DFT results

We ran r2SCAN on ω-Fe [P6/mmm] and found that its electronic DOS in a window of about ±0.2 eV centered on the Fermi energy is 0.652 states/eV per atom, its Fermi-surface average of vF is 4.561 10⁵ m/s, its spin polarization near EF is -59.76 % and its maximum spin magnetic moment on a single atom is 2.961 Bohr magnetons. In experiments on Fe (fcc, Fm-3m), the ordered moment is 0.7 μB (for Fe, metastable fcc phase).
When Pt3Pd [#65] is calculated with AM05, the electronic DOS in a window of about ±0.2 eV centered on the Fermi energy is 1.819 states/eV per atom and the Fermi-surface average of vF is 3.304 10⁵ m/s.
When Ir2RhAl3 [Cmmm] is calculated with PBEsol (remark: doubtful: the average over energy may be far from the value at the Fermi level itself, and can even change the other way), the electronic DOS in a window of about ±0.2 eV centered on the Fermi energy is 0.330 states/eV per atom.
When La2AuAg3 [#25] (P = 3 GPa) is calculated with vdW-DF-cx, the electronic DOS in a window of about ±0.2 eV centered on the Fermi energy is 0.908 states/eV per atom.